At the harmonic transition-state theory on optB88-vdW//rev-vdW-DF2 level, the reaction Rh(CH2CHCHCH2)(Cp)* + O* → Rh(CH2CHCHCH)(Cp)* + OH* on Rh(111) precovered with 10.2 O per nm² (slab cell with a surface area of 1.57 nm²) (remark: the same calculation in rev-vdW-DF2 missed its lab check on clean surfaces' barriers; an adsorbate's ring lies on the surface, and has nearly left its metal; only an estimate, as no saddle converged; may be too fast, as any rise to the separated fragments isn't counted) shows a log10 k_fwd (s⁻¹ per site, unit coverages) at 200 °C of 0.9, a log10 k_fwd (s⁻¹ per site, unit coverages) at 300 °C of 3.5 and a log10 k_fwd (s⁻¹ per site, unit coverages) at 400 °C of 5.2.
According to RPBE on rescaled rev-vdW-DF2 geometries, substitutional Nb at a lattice site 4.0 Å below the stepped Mo(321) surface (remark: the same calculation in rev-vdW-DF2 missed its lab check on pure metals) has an E_sub (Nb replacing Mo, solid Nb and Mo as references) of -0.37 eV.
According to DD-PBE0 + transition-state theory with r²SCAN prefactors, interstitial H in a-InGaZnO4 cooled at a rate of 270 K ps⁻¹ (168-atom supercell, sample 7) (remark: a learned potential made the glass; the activation energy is too high, to judge by measurements) has a log10 D0 (cm²/s), q = +1, 100–400 °C of -0.8.
According to PBEsol + non-self-consistent spin-orbit coupling on rescaled r²SCAN geometries, a suspended 1 nm diameter [0001]-oriented nanowire of Re in P63/mmc, hexagonal (24 atoms per unit cell, T = 300 K, transport along the wire axis) (remark: not checked against measurements) has a ballistic Landauer conductance of 9.09 G₀, an area-specific ballistic conductance G_bal/A of 0.896 ×10¹⁵ S/m², a ballistic conductance per unit area relative to bulk of 0.901 and an electrical conductivity normalized to the bulk value for the same constant relaxation time of 0.440.
At the r²SCAN level, Ni migration by the vacancy mechanism in HfC in Fm-3m (on Hf's site, paired with a vacancy of Hf) shows a Bader charge on Ni at the saddle point of 0.34 e, a Ni magnetic moment at the saddle point of 0 μ_B, a saddle-point relaxation volume of 1.4 Å^3 and a shortest Ni-C interatomic distance at the saddle point of 1.86 Å.
At the HSE06 on r²SCAN geometries level, an O atom (bonded to 1 In and 3 Zn; 3.41 Å from the defect) at interstitial H (charge +1; as a hydroxyl; nearest metals Zn at 2.4 Å, Zn at 2.4 Å, Zn at 2.5 Å, In at 2.8 Å and Ga at 2.8 Å) in amorphous multicomponent oxide with In, Ga and Zn cations in a mole ratio of 1:3:6 (remark: such values missed their lab check; a learned potential made the glass; includes a lasting rearrangement of the glass) shows a ¹⁷O quadrupolar coupling constant C_Q of -3.64 MHz.
According to HISS, H_i near HfO2/In-terminated InP(001) (1.3 Å into the InP from interface 2, the lower cation-terminated (001) face of InP against HfO2, bonded to 1 O at charge +1, bonded to 1 Hf + 1 In at charge -1) (remark: one site in one model; its depth differs with its charge; the same calculation in HSE06 missed its lab check) has an effective correlation energy U for defect charge q = 0 of -2.65 eV.
At the harmonic transition-state theory on r²SCAN+rVV10//rev-vdW-DF2 level, the dissociation of adsorbed Al(C2H5)3 into adsorbed Al(C2H5)2 and C2H5 on Al-terminated RuAl(100) with 5.6 preadsorbed Cl atoms per nm² (slab cell with a surface area of 1.07 nm²) (remark: the same calculation in rev-vdW-DF2 missed its lab check on clean surfaces' barriers; the search may have missed a lower arrangement of the layer; any barrier to entering the layer is left out; may be too fast, as any rise to the separated fragments isn't counted) shows a log10 of the reactive sticking coefficient at 300 °C, neglecting site blocking by the layer of 0.0.